First-principles data

We ran PBEsol on N at an interstitial site (N_i) in TaSi2 (tantalum disilicide) (space group No. 180) (remark: not checked against measurements) and found that its formation energy relative to the most stable N site in the extreme Ta-rich limit, where a native defect has zero formation energy is 0.30 eV, its formation energy relative to the most stable N site in the extreme Si-rich limit, where a native defect has zero formation energy is 0.87 eV and its formation energy above that of the most favorable N site, for chemical potentials at the middle of their allowed range is 0.00 eV.
When HfCl4 adsorbed on a full inhibitor layer of (dimethylamino)trimethylsilane (bound by SiMe3(NMe2) + H* → SiC3H9* + C2H7N; 3.9 per nm²), less one molecule per cell, on amorphous Ta2O5 surface bearing 4.7 OH groups per nm² (in-plane cell area 1.27 nm², pressure of the gas 10 Pa) is calculated with transition-state theory on r²SCAN+rVV10 (remark: not checked against measurements; one patch of a glass that a learned potential made; the slab has a lower form; with estimated vibrations), the log₁₀ of the equilibrium fractional surface coverage of the undissociated molecule at 250 °C, reactions excluded is -5.3.
When B-substituted wurtzite Al0.67Sc0.33N (8.33% cation-site substitution) ((0001) film, εxx = εyy = -3%, single SQS cell (Al28Sc16B4N48)) is calculated with r²SCAN+rVV10, the effective coordination number of aluminum is 4.0, the average bond length lav of Al is 1.880 Å, the effective coordination number of scandium is 4.0, the average bond length lav of Sc is 2.062 Å, the effective coordination number of boron is 3.0 and the average bond length lav of B is 1.498 Å.
When a slab model of the orthorhombic Pca21 HfO2 (101) surface (free-standing, 8 cation layers) (polar axis along c, uptake of 3 HCl per face per 36 Å² cell, face polarity as cut) is calculated with r²SCAN+rVV10 (remark: not checked against measurements; the film left that phase as it relaxed, and what it became depends on the search), the mean cation q_Bader (cation layer 7 from the +P face) is 2.68 e and the mean cation q_Bader (cation layer 8 from the +P face) is 2.61 e.